When the gas-phase dissociative ionization e⁻ + Se(OMe)2 → Se(OMe) + OCH3⁺ (rearranged) + 2 e⁻ is calculated with CCSD(T)//ωB97X-D3(BJ) (remark: not checked against measurements), the thermochemical onset at 0 K is 9.65 eV.